| formula | space group | method | result |
|---|---|---|---|
| Ba2Pd4BiSb3 | P-4m2 | r²SCAN+rVV10 | Re(ε) at 633 nm -6.0; imaginary dielectric function ε_2(633 nm) 7.9 |
| AuPtY2 | Pmc21, No. 26 | r2SCAN | imaginary part of the dielectric constant due to interband transitions at 0.5 eV 77; imaginary part of the dielectric constant due to interband transitions at 0.75 eV 52; imaginary part of the dielectric constant due to interband transitions at 1 eV 36; imaginary part of the dielectric constant due to interband transitions at 1.25 eV 23; imaginary part of the dielectric constant due to interband transitions at 1.5 eV 17; imaginary part of the dielectric constant due to interband transitions at 2 eV 12 |
| ordered Hf0.25Ti0.75Zn | P4/mmm, No. 123 | r2SCAN | formation energy -0.23 eV atom⁻¹ |
| AlGa5Y | P4/mmm, No. 123 | r2SCAN | average Y Bader charge 1.56 e; average Ga Bader charge -0.59 e; average Al Bader charge 1.41 e |
| SnCaBa2Te4 | P2/m, No. 10 | r²SCAN+rVV10 | elastic modulus c44 31.6 GPa; elastic modulus c55 32.1 GPa; elastic modulus c66 22.1 GPa; elastic modulus c15 -12.5 GPa; elastic modulus c25 13.3 GPa; elastic modulus c35 0.6 GPa |
| Sc2Pd7Au3 | Fmmm | r2SCAN | nearest-neighbour bond length d(Sc–Pd) 2.79 Å; nearest-neighbour bond length d(Pd–Au) 2.81 Å; first-neighbor distance r(Pd–Pd) 2.82 Å |
| C16H32N2O9 | C2 | r²SCAN+rVV10 | C 2p electron count per atom (filled states) 2.7; VBM-referenced center of mass of the occupied C 2p partial DOS -5.34 eV; H 1s electron count per atom (filled states) 0.6; VBM-referenced center of mass of the occupied H 1s partial DOS -5.67 eV; O 2p electron count per atom (filled states) 4.8; VBM-referenced center of mass of the occupied O 2p partial DOS -4.13 eV |
| K2Cd(SeO4)2·2H2O | P-1, No. 2 | r2SCAN | calculated bandgap 3.97 eV |
| CrLi9N5 | P-1, No. 2 | r2SCAN | ΔE_hull 4 meV/atom; cohesive energy per atom 3.48 eV atom⁻¹; density 2.27 g/cm3 |
| ordered Zr0.5Ti0.5Fe2 | F-43m, No. 216 | r2SCAN | total magnetic moment per atom 1.15 μB/atom |
| Au2Cu2Ti3 | I4/mmm, No. 139 | r2SCAN | mean atomic volume 15.2 Å^3/atom |
| KBe2GaCl6 | C2/c | r²SCAN+rVV10 | VBM-referenced center of mass of the occupied Cl 3p partial DOS -1.63 eV |
| Hf8C3N3S2 | P-3m1, No. 164 | r2SCAN | imaginary part of the dielectric constant due to interband transitions at 3 eV 6.4; imaginary part of the dielectric constant due to interband transitions at 5 eV 6.8 |
| CuYb2BaO5 | Pnma, No. 62 | r²SCAN+U | total magnetic moment per atom 0.00 μB/atom |
| PdCoAgO4 | Imma, No. 74 | r²SCAN+U | modulus of elasticity in shear 47.3 GPa; Young's modulus E 130 GPa; Poisson's ratio (μ) 0.38; density 7.12 g/cm3; hydrostatic bulk modulus 173 GPa; universal anisotropic index 0.47 |
| Bi2RhY | I4/mmm, No. 139 | r²SCAN+rVV10 | mean atomic volume 24.5 Å^3/atom |